Calculated properties

compound; space group; case; theory; remark; result
a-Si3N4 surface model with NH2 and NH terminations (areal densities of 4.3 and 4.3 nm⁻², respectively); -; band of the N-H stretch of weakly hydrogen-bonded NH bonded to two Si (one mode per cell), 1.2 nm² supercell; rev-vdW-DF2; "not checked against measurements; one small patch, and a learned potential made the glass"; IR intensity per cell from the dynamic dipole normal to the surface 7.6 km/mol
elementary step CH2CH* + O* → C2H2* + OH* on Ir(211); -; -; rev-vdW-DF2; not checked against measurements; reaction energy for separately adsorbed reactants and products -0.14 eV
w-AlN(0001) capacitor (Pd(110) electrodes, shorted, V = 0); -; 8 cation planes thick, fcc Pd strained to fit the film, abrupt single-domain model, at the interface that the polarization points away from; r2SCAN+rVV10; not checked against measurements; "d_int (last cation plane of the film to first plane of the electrode) 2.42 Å; buckling of the first electrode layer 0.22 Å; Q_Bader/A of the electrode's nearer half 1.66 e/nm²; mean Bader charge on the outermost nitrogen atoms of the film -2.00 e; largest outward offset of the film's N from its terminal cation layer 0.53 Å"
CH3CH2OH* dissociation to CH3CH2O* + H* at the (0001) surface of cobalt; -; -; harmonic transition-state theory on optB88-vdW//rev-vdW-DF2; the same calculation in rev-vdW-DF2 missed its lab check on barriers; "log10(k1/s⁻¹), forward step, T = 200 °C 6.2; log10(k1/s⁻¹), forward step, T = 300 °C 7.3; log10(k1/s⁻¹), forward step, T = 400 °C 8.1; log₁₀(k_−1/s⁻¹), reverse step, per site with θ = 1 for each reacting adsorbate, T = 300 °C 0.2; log10 of the reactive uptake coefficient per gas-surface collision at T = 300 °C -3.2"
gas-phase reaction CH3N(CH3)CHCH2 → HN(CH3)2 + C2H2; -; -; CCSD(T)//PBE0-D3(BJ); not checked against measurements; heat of reaction, ΔH, at 298 K 156.6 kJ/mol
bond cleavage in SiCl2SiCl3* to yield SiCl3* and SiCl2* on the Si-terminated TiSi(210) slab (bulk cell with b < c < a); -; -; optB88-vdW//rev-vdW-DF2; "the same calculation in rev-vdW-DF2 missed its lab check; an earlier saddle may be higher"; intrinsic activation energy of the surface step, from the adsorbed reactant 0.65 eV
Yb-doped wurtzite AlN with Yb on 8.33% of cation sites; -; zero pressure, one Al44Yb4N48 SQS; HSE06; "this method missed its lab check; 4f levels left out"; calculated energy band gap (counting any defect levels) 5.11 eV
SiH2(NHtBu)2 adsorbed on amorphous Al2O3 with 7.2 OH per nm²; -; adsorbed as the whole molecule, 0.45 per square nanometre; rev-vdW-DF2//r2SCAN+rVV10; "not checked against measurements; one small patch, and a learned potential made the glass; the surface is metastable, as it has a lower form"; ΔE_ads (negative means binding) -1.16 eV
amorphous 3:1:2 indium-gallium-zinc oxide; -; "In atom (neighbours O at 2.10, 2.16, 2.16 and 2.24 Å; nearest metal Zn at 3.01 Å; 2.1 Å from the defect) with the most spin in its sphere at an O vacancy (charge +1; the missing O was bonded to 3 In and 1 Zn; nearest metals Zn at 1.7 Å, In at 2.1 Å, In at 2.4 Å, In at 2.7 Å and In at 3.4 Å)"; r2SCAN; "not checked against measurements; a learned potential made the glass; it may ionize in a larger cell; this method's Ga and In couplings were 30 to 70% too small in two measured radicals; the isotropic part lacks core polarization; this form is never the stable one in HSE06"; "Fermi contact term for ¹¹⁵In 3123 MHz; principal value of A(¹¹⁵In) with the smallest magnitude 3057 MHz; ¹¹⁵In hyperfine coupling tensor principal component (intermediate in magnitude) 3062 MHz; principal value of A(¹¹⁵In) with the largest magnitude 3251 MHz"
InAs (F-43m) with Si on 3.12% of the As sites (5.6×10²⁰ cm⁻³); -; periodic array of neutral dopants, at the undoped r2SCAN+rVV10 lattice, no spin-orbit coupling; LAK on r2SCAN geometries; not checked against measurements; "doped-to-undoped band velocity ratio at the Fermi surface, corrected for supercell band folding 1; retained spectral weight (unfolded band, Fermi surface) 89 %; Si contribution to the band at the Fermi level 5.3 %; Fermi-surface band character from the original atom on the dopant site, before substitution 2.3 %"
C40 VSi2; -; -; r2SCAN with spin–orbit coupling; not checked against measurements; "Sharvin conductance per unit area through the (0001) plane 0.407 ×10¹⁵ S/m²; Sharvin conductance per unit area through the (10-10) plane 0.404 ×10¹⁵ S/m²; Sharvin conductance per unit area through the (11-20) plane 0.409 ×10¹⁵ S/m²; Sharvin conductance per unit area through the (10-11) plane 0.437 ×10¹⁵ S/m²; average Sharvin conductance per unit area over all plane orientations 0.428 ×10¹⁵ S/m²"
clean Mo(110); -; "surface Mo atom (bonded to 10 Mo, and to O and C of the adsorbate; level with the adsorbate-free surface's top heavy atom; one of 4 alike) beside the adsorbed product of the step Ru(dmbd)(CO)3 → Ru(dmbd)(CO)2* + CO* (dmbd = 2,3-dimethylbutadiene), surface coverage 0.89 nm⁻²"; PBEsol ΔSCF on r2SCAN+rVV10 geometries; "its lab check passed, but had no case like this; the product may have lower forms"; "Mo 3d5/2 core-level binding energy relative to EF (calibrated against one experimental peak) 227.87 eV; ΔBE(Mo 3d5/2) vs. the substrate peak -0.03 eV"
Zr5Pb3; No. 193; r²SCAN geometry; HSE06 + Boltzmann transport with a constant relaxation time; "the same calculation in r2SCAN missed its lab check on Hall coefficients for a constant mean free path; a component's sign depends on the scattering that is assumed"; "ordinary Hall coefficient for B ∥ a and ωcτ ≪ 1 at 295 K (RH < 0 for electrons) 2.45 ×10⁻¹⁰ m³/C; low-field ordinary RH (295 K, H ∥ c) 14.7 ×10⁻¹⁰ m³/C; direction-averaged ordinary low-field Hall coefficient RH at 295 K (negative for electrons) 6.53 ×10⁻¹⁰ m³/C"
Si2H6 adsorbed on the hydrogen-terminated Si0.5Ge0.5(100) surface with a (2×1) dimer reconstruction and a single H on each dimer atom; -; adsorbed as the whole molecule, 0.82 per square nanometre; r2SCAN+rVV10; one random arrangement of the alloy; "E_def(surface) 0.01 eV; deformation energy of the adsorbate 0.05 eV; interaction energy of the deformed adsorbate and surface -0.42 eV; non-local van der Waals contribution to the adsorption energy -0.27 eV"
a bilayer of WSSe (S-W-Se from the bottom) on WSe2 in AbA CaC stacking; -; sites lettered from the bottom, anions in capitals, strained to a common lattice; LDA; not checked against measurements; "total energy referenced to the AbA BcB-stacked structure 9.51 meV per unit cell; vertical distance between the nearest atomic planes of adjacent layers 3.014 Å; potential step ΔV (upper minus lower vacuum) 672.9 mV; interlayer shear mode frequency in the rigid-layer approximation 16.1 cm-1; rigid-layer LBM frequency 26.6 cm-1"
bare monoclinic HfO2(-111); -; one impact of a neutral 15 eV Ar atom, incident along the normal, aimed at a point 0.1 Å from the highest Hf atom, on a line that passes 1.69 Å from O at the top and 0.10 Å from Hf 0.9 Å below the top, slab at 0 K, depths below the host's highest atom, negative above it; r2SCAN molecular dynamics; one trajectory, not a mean; "Ek(projectile) at t = 51.3 fs 6.54 eV; Ek(projectile) at t = 62.6 fs 7.24 eV; Ek(projectile) at t = 73.5 fs 7.31 eV"